Calculated properties

S at an asymmetric GB (misorientation angle 70°, planes (10 -6 -4 1)/(8 -6 -2 -9)) in Ru (hcp), energetically lowest configuration sampled, 1.99 solute atoms per square nanometre; r2SCAN (remark: not checked against measurements; the solute changed the boundary's structure); average E_seg per solute atom with respect to the preferred site in bulk Ru, negative if bound -3.22 eV